DFT results

the product complex of the gas-phase ligand exchange Ir(Me-amd)(CO)2 + SiH2Cl2 → IrCl(CO)2 + SiH2ClN(C(CH3)(NCH3))(CH3), singlet; Me-amd: N,N'-dimethylacetamidinate by ωB97X-D3(BJ) => distance between the Ir and N atoms whose bond is broken in the reaction 2.10 Å, Mayer bond order of the Ir–N bond broken in the reaction 0.45, distance between the Si and Cl atoms whose bond is broken in the reaction 3.86 Å, Mayer bond order of the Si–Cl bond broken in the reaction 0.02, d(Ir–Cl) for the bond formed by the reaction 2.35 Å, Mayer bond order for the iridium–chlorine bond established in the course of the reaction 0.72